First-principles data

We ran OFR2 on a neutral Ru vacancy in MgRuFeP2 in I-4m2 (25-atom cell) and found that its density of states within about 0.4 eV of the Fermi level is 0.566 states/eV per atom.
We ran r2SCAN on CoAl12 in Im-3, No. 204 and found that its density of states within about 0.4 eV of the Fermi level is 0.374 states/eV per atom.
We ran HSE06 on a neutral native P interstitial in In2AlPAs2 in P-3m1, No. 164 (24-atom supercell) and found that its density of states within about 0.4 eV of the Fermi level is 0.188 states/eV per atom.
We ran HSE06 on PdAl in P213, No. 198 and found that its density of states within about 0.4 eV of the Fermi level is 0.231 states/eV per atom.
We ran r2SCAN on a Li-on-Mn substitution in MnFePt3Ni3 in P-4m2, No. 115 (1 of 4 replaced) and found that its density of states within about 0.4 eV of the Fermi level is 0.504 states/eV per atom, its spin polarisation near the Fermi level is -32.37 %, its net spin moment of the cell is 37.99 μB and its largest spin moment on one atom is 3.986 μB.
When PdS2 in Pnnm is calculated with PBEsol, the density of states within about 0.4 eV of the Fermi level is 0.549 states/eV per atom.
When a neutral P vacancy in Sc7P3 in P63mc (40-atom cell) is calculated with r2SCAN, the density of states within about 0.4 eV of the Fermi level is 0.929 states/eV per atom.
We ran r2SCAN on a neutral La vacancy (site 2 of 3) in La5Ti2O12 in C2/m (38-atom cell) and found that its density of states within about 0.4 eV of the Fermi level is 0.899 states/eV per atom.
We ran HSE06 on Pd3Ag5 in Cmmm, No. 65 and found that its density of states within about 0.4 eV of the Fermi level is 0.240 states/eV per atom.
We ran WC on Ru3NiAl6 in Amm2 and found that its density of states within about 0.4 eV of the Fermi level is 0.339 states/eV per atom.
When neutral H in an interstitial position in Si11C3 in Cm, No. 8 (42-atom supercell) is calculated with r2SCAN, the density of states within about 0.4 eV of the Fermi level is 0.120 states/eV per atom.
When Na substituting for Zr (next to 8 In and 4 Zr) in Zr4AuIn3 in P4/mmm (1 in 16) is calculated with r2SCAN+SOC, the density of states within about 0.4 eV of the Fermi level is 0.622 states/eV per atom.
When ZrPd6Au2 in C2/m, No. 12 is calculated with LDA, the density of states within about 0.4 eV of the Fermi level is 0.586 states/eV per atom.
We ran HISS on the neutral Sc vacancy in SrSc2In3 in P4/mmm, No. 123 (24-atom supercell) and found that its density of states within about 0.4 eV of the Fermi level is 0.452 states/eV per atom.
We ran HISS on a Ta-on-Sc substitution (13-fold site) in Sc3Ge2 in R-3, No. 148 (1 of 18 replaced) and found that its density of states within about 0.4 eV of the Fermi level is 0.419 states/eV per atom.
When a Li-on-Pd substitution in BaPdAg2Ga4 in R-3m, No. 166 (1 of 4 replaced) is calculated with PBEsol, the density of states within about 0.4 eV of the Fermi level is 0.405 states/eV per atom.
We ran PBEsol on RhNiCu2 in R-3m, No. 166 and found that its density of states within about 0.4 eV of the Fermi level is 1.168 states/eV per atom, its spin polarisation near the Fermi level is -16.91 % and its largest spin moment on one atom is 0.350 μB.
We ran LDA on the neutral Ta vacancy in TaNb2SiC4 in P3m1, No. 156 (32-atom supercell) and found that its density of states within about 0.4 eV of the Fermi level is 0.399 states/eV per atom.
When a Cu-on-Cr substitution (8-fold site) in Cr3Au5 in Cmmm, No. 65 (x_Cu = 16.7%) is calculated with PBEsol (remark: not the ground state), the density of states within about 0.4 eV of the Fermi level is 0.678 states/eV per atom, the spin polarisation near the Fermi level is 41.51 %, the net spin moment of the cell is 20.02 μB and the largest spin moment on one atom is 3.654 μB.
When an In-on-Mg substitution (14-fold site) in Mg4Zn3 in P6/mmm, No. 191 (1 of 24 replaced) is calculated with HSE03, the density of states within about 0.4 eV of the Fermi level is 0.287 states/eV per atom.
When LaNpAu4Ge4 in Cmmm, No. 65 is calculated with PBEsol, the density of states within about 0.4 eV of the Fermi level is 1.699 states/eV per atom and the highest zone-centre vibration of the computed cell is 285.6 cm⁻¹.
When Mg3Ni4P4 in C2/m, No. 12 is calculated with r2SCAN+rVV10, the density of states within about 0.4 eV of the Fermi level is 0.395 states/eV per atom.
When a neutral native Cr interstitial in CuInCrS4 in Imma, No. 74 (28-atom supercell) is calculated with HSE06, the density of states within about 0.4 eV of the Fermi level is 0.163 states/eV per atom, the spin polarisation near the Fermi level is 60.61 %, the net spin moment of the cell is 14 μB and the largest spin moment on one atom is 2.902 μB.
When a neutral S vacancy (4-fold site) in HfMnInS3 in Cmcm (36-atom cell) is calculated with PBEsol (remark: not the ground state), the density of states within about 0.4 eV of the Fermi level is 0.442 states/eV per atom, the spin polarisation near the Fermi level is -46.24 %, the net spin moment of the cell is 19.76 μB and the largest spin moment on one atom is 3.278 μB.